Calculated properties

compound & space group & theory & result \\
\hline
KBiHgS$_{3}$ & P2$_{1}$/m & r2SCAN+rVV10 & field gradient Vzz (Hg) 25.6 ×10²¹ V/m²; field gradient's asymmetry (Hg) 0.04; quadrupole coupling size (Hg) 240 MHz; highest NQR line (Hg) 120 MHz \\
Ca$_{9}$Al$_{4}$ & I4/m & DFT-r2SCAN & field gradient Vzz (Al) -1.72 ×10²¹ V/m²; field gradient's asymmetry (Al) 0.71; quadrupole coupling size (Al) 6.09 MHz; highest NQR line (Al) 1.69 MHz \\
gold diantimonide & Pnnm & r2SCAN+rVV10 & field gradient Vzz (Au) -5.88 ×10²¹ V/m²; field gradient's asymmetry (Au) 0.18; quadrupole coupling size (Au) 77.8 MHz; highest NQR line (Au) 39.1 MHz \\
Ni$_{3}$Pt$_{4}$Zn & I4/mmm & DFT-r2SCAN & field gradient Vzz (Pt) 8.72 ×10²¹ V/m²; field gradient's asymmetry (Pt) 0.60 \\
Y11Ir4In9 & Cmmm & DFT-r2SCAN & field gradient Vzz (Ir) 36.4 ×10²¹ V/m²; field gradient's asymmetry (Ir) 0.44; quadrupole coupling size (Ir) 718 MHz; highest NQR line (Ir) 370 MHz \\
MoNiPt$_{2}$ & Pmmm & DFT-r2SCAN & field gradient Vzz (Pt) 6.77 ×10²¹ V/m²; field gradient's asymmetry (Pt) 0.63 \\
SrCuAu & P-6m2 & DFT-r2SCAN & field gradient Vzz (Au) 24.7 ×10²¹ V/m²; field gradient's asymmetry (Au) 0.00; quadrupole coupling size (Au) 326 MHz; highest NQR line (Au) 163 MHz \\
NbRh$_{2}$Au & Pmmn & DFT-r2SCAN & field gradient Vzz (Au) 6.15 ×10²¹ V/m²; field gradient's asymmetry (Au) 0.67; quadrupole coupling size (Au) 81.3 MHz; highest NQR line (Au) 43.6 MHz \\
Hf$_{3}$Au$_{2}$Zn$_{4}$ & C2/m & DFT-r2SCAN & field gradient Vzz (Au) 22.8 ×10²¹ V/m²; field gradient's asymmetry (Au) 0.09; quadrupole coupling size (Au) 301 MHz; highest NQR line (Au) 151 MHz \\
HoPt$_{2}$In & P6$_{3}$/mmc & DFT-r2SCAN & field gradient Vzz (Pt) -15.7 ×10²¹ V/m²; field gradient's asymmetry (Pt) 0.00 \\
SrGdAuTe$_{2}$Se & Cmcm & r2SCAN+rVV10 & field gradient Vzz (Au) -5.96 ×10²¹ V/m²; field gradient's asymmetry (Au) 0.65; quadrupole coupling size (Au) 78.9 MHz; highest NQR line (Au) 42.1 MHz \\
Fr$_{4}$HgBi$_{2}$ & R$\bar{3}$m & r2SCAN+rVV10 & field gradient Vzz (Hg) -59.9 ×10²¹ V/m²; field gradient's asymmetry (Hg) 0.00; quadrupole coupling size (Hg) 561 MHz; highest NQR line (Hg) 280 MHz \\
ZrPtCuSi$_{2}$ & I$\bar{4}$m2 & DFT-r2SCAN & field gradient Vzz (Pt) -4.74 ×10²¹ V/m²; field gradient's asymmetry (Pt) 0.00 \\
Y$_{2}$RhAuGa$_{4}$ & Amm2 & DFT-r2SCAN & field gradient Vzz (Au) 13.6 ×10²¹ V/m²; field gradient's asymmetry (Au) 0.23; quadrupole coupling size (Au) 179 MHz; highest NQR line (Au) 90.5 MHz \\
YbPtGe & Pnma & DFT-r2SCAN & field gradient Vzz (Pt) 20.0 ×10²¹ V/m²; field gradient's asymmetry (Pt) 0.18 \\
Y$_{3}$Pd$_{2}$AuIn$_{3}$ & P$\bar{6}$2m & DFT-r2SCAN & field gradient Vzz (Au) 14.6 ×10²¹ V/m²; field gradient's asymmetry (Au) 0.00; quadrupole coupling size (Au) 194 MHz; highest NQR line (Au) 96.8 MHz \\
Zr3Co8Au & P3m1 & DFT-r2SCAN & field gradient Vzz (Au) -0.51 ×10²¹ V/m²; field gradient's asymmetry (Au) 0.00; quadrupole coupling size (Au) 6.81 MHz; highest NQR line (Au) 3.40 MHz \\
Ca2AuSn & P4/mmm & DFT-r2SCAN & field gradient Vzz (Au) 10.6 ×10²¹ V/m²; field gradient's asymmetry (Au) 0.00 \\
ordered Ba$_{3}$In$_{0.5}$Al$_{0.5}$ & I4/mmm & DFT-r2SCAN & field gradient Vzz (In) -3.21 ×10²¹ V/m²; field gradient's asymmetry (In) 0.08; quadrupole coupling size (In) 59.9 MHz; highest NQR line (In) 9.98 MHz; field gradient Vzz (Al) -0.70 ×10²¹ V/m²; field gradient's asymmetry (Al) 0.12 \\
Rb$_{2}$AuSbBr$_{6}$ & P1 & r2SCAN+rVV10 & field gradient Vzz (Au) -35.5 ×10²¹ V/m²; field gradient's asymmetry (Au) 0.25; quadrupole coupling size (Au) 469 MHz; highest NQR line (Au) 237 MHz \\
CsTlHg$_{2}$Se$_{4}$ & I222 & r2SCAN+rVV10 & field gradient Vzz (Hg) -65.5 ×10²¹ V/m²; field gradient's asymmetry (Hg) 0.03; quadrupole coupling size (Hg) 613 MHz; highest NQR line (Hg) 306 MHz \\
AgNiAuO4 & Imma & r2SCAN+U & field gradient Vzz (Au) -12.8 ×10²¹ V/m²; field gradient's asymmetry (Au) 0.75; quadrupole coupling size (Au) 169 MHz; highest NQR line (Au) 91.9 MHz \\
YAu$_{2}$Al & R$\bar{3}$m & DFT-r2SCAN & field gradient Vzz (Au) 15.4 ×10²¹ V/m²; field gradient's asymmetry (Au) 0.00; quadrupole coupling size (Au) 204 MHz; highest NQR line (Au) 102 MHz \\
Sr$_{2}$IrPdIn$_{4}$ & Amm2 & DFT-r2SCAN & field gradient Vzz (Ir) 16.2 ×10²¹ V/m²; field gradient's asymmetry (Ir) 0.23; quadrupole coupling size (Ir) 320 MHz; highest NQR line (Ir) 161 MHz \\